Simulation summary

Within r²SCAN, BaRu₂C₂ (I4/mmm) is found to have a density of 7.356 g/cc, a nearest-neighbor distance averaged over all atoms of 2.323 Å, an a-axis lattice constant of 3.808 Å, a unit-cell parameter c of 11.32 Å and an average of the 4 shortest interatomic distances from the Ru site of 2.057 Å.

SrOs₂O₆ (P3̄1m) was studied in r²SCAN, where its density equals 7.493 g/cc, its nearest-neighbor distance averaged over all atoms equals 2.012 Å, its a-axis lattice constant equals 5.305 Å, its unit-cell parameter c equals 5.129 Å and its average distance d_avg from Os to the 6 nearest atoms equals 1.946 Å.